DFT results

Within PET-OMAD-S (machine-learned potential), orthorhombic Sr$_{2}$SnSb$_{2}$ (space group Immm) is found to have an average volume per atom of 31.4 Å3/atom.
KNaNb2Se6 (space group Pmm2) was studied in DFT (PBEsol), where its calculated density equals 4.636 g cm⁻³, its nearest-neighbor distance averaged over all atoms equals 2.580 angstrom, its a-axis length equals 4.819 angstrom, its unit-cell parameter b equals 7.229 angstrom, its unit-cell edge length c equals 7.421 angstrom and its mean bond length between the Se site and its 2 nearest neighbours equals 2.598 angstrom.
trigonal Mn$_{2}$W$_{7}$ (space group P$\bar{3}$m1) was studied in PET-OMat-S (machine-learned potential), where its bulk modulus equals 254 GPa.
Within DFT (PBEsol), trigonal Rh$_{2}$Ni (space group P$\bar{3}$m1) is found to have a density of states within about 0.2 eV of the Fermi energy of 1.649 states/eV per atom, an average Fermi velocity of 3.387 10⁵ m/s, a spin polarisation in the vicinity of the Fermi level of -13.58 % and a largest single-site spin moment (m$_{max}$) of 0.393 μ_B.